Simulation summary

At the DFT-HSE06 level, CsBi2F7 (space group Cmmm) (at 2.5 GPa) shows a calculated band gap Eg of 4.92 eV.
According to DFT-PBEsol, Ba2CaNbO6 (space group #12) (-3% strain applied along the [100] axis) (remark: without LO-TO splitting) has a highest-frequency Γ mode without LO–TO splitting of 743 cm⁻¹.
According to HISS, Sr2AuAg (space group #123) has a V/N of 30.1 Å³/atom.
According to DFT-PBEsol, cubic magnesium fluorozirconate has a V/N of 15.9 Å³/atom.
At the mBEEF level, AlBP2 (space group #160) (P = 8 GPa) shows a V/N of 14.9 Å³/atom.
At the rVV10 level, MgGa2SnO6 (space group #164) (remark: doubtful: the gap is so narrow that the bands may be inverted) shows an effective mass of electrons of 0.19 mₑ.
According to MACE-MPA-0 (machine-learned potential), CaPtAu2 (space group P4/mmm) has a bulk elastic modulus of 111 GPa.
At the GAM level, Co6ZnGaPb4 (space group #191) (remark: doubtful) shows a ΔEf of 0.48 eV atom⁻¹.
At the rVV10 level, Sn2PtS6 (space group #162) shows an effective mass of electrons of 0.67 mₑ.
At the HISS level, YCd2SbO6 (space group #146) (lattice fixed to that of YCd2BiO6) (remark: without LO-TO splitting) shows a highest-frequency Γ mode without LO–TO splitting of 710 cm⁻¹.
At the BEEF-vdW level, TaVO5 (space group #2) shows a ΔEf of -2.53 eV atom⁻¹.
At the DFT-PBEsol level, Na3TaS2Se2 (space group #42) shows a transverse elastic wave velocity in the polycrystal of 1.460 km s⁻¹ and a Debye temperature derived from elastic moduli of 169.3 K.